[rev-vdW-DF2] SiH3SiH2SiH2 adsorbed on Ni/Si-terminated NiSi(111) precovered with 1.3 iPr-amd per nm², 1.54 nm² cell, iPr-amd: N,N'-diisopropylacetamidinate: minimum Si(ads)-Si(surf) bond distance = 2.30 Å, nearest-neighbour Si_ads–Ni_surf distance = 2.58 Å, nearest-neighbour H_ads–Ni_surf distance = 1.77 Å, max. Si-H bond length (adsorbate) = 1.58 Å, length of the longest Si-Si bond within the adsorbed species = 2.36 Å
[rev-vdW-DF2] SiH3SiHSiH3 adsorbed on the Si-terminated (011) surface of MnP-type RhSi (axes b < a < c) with 12.6 Si per nm² adsorbed beforehand, A = 1.58 nm² (remark: the search may have missed a lower arrangement of the layer): minimum Si(ads)-Si(surf) bond distance = 2.36 Å, max. Si-H bond length (adsorbate) = 1.51 Å, intramolecular Si–Si bond length of the adsorbed species = 2.35 Å
[rev-vdW-DF2] SiHF2 adsorbate on the Si-terminated (021) surface of ZrSi2 (axis setting c < a < b): minimum Si(ads)-Si(surf) bond distance = 2.30 Å, nearest-neighbour Si_ads–Zr_surf distance = 2.96 Å, nearest-neighbour H_ads–Zr_surf distance = 2.14 Å, length of the F–Si bond in the adsorbed state = 1.60 Å, length of the Si–H bond in the adsorbed state = 1.56 Å